* LiY2Ti2O5S2 [Immm]: r²SCAN mean on site force constant (Li) 64 N/m, mean on site force constant (Y) 141 N/m, mean on site force constant (Ti) 311 N/m, mean on site force constant (O) 170 N/m, mean on site force constant (S) 115 N/m
* CaGa2Sb2O7 [R32]: r²SCAN mean on site force constant (Ca) 95 N/m, mean on site force constant (Ga) 381 N/m, mean on site force constant (Sb) 362 N/m, mean on site force constant (O) 226 N/m